formula  functional  step-edge descent barrier [eV]  log₁₀ of the island number density in cm⁻²  uncoated seed fraction at a nominal thickness of 1 ML [%]  fraction of atoms incorporated into the seed layer by exchange [%]
copper deposited at 10 monolayers per second on the (100) surface of palladium held at 485 K and −2% strain  VASP (PBE)  0.490  12.57  1.05  0.1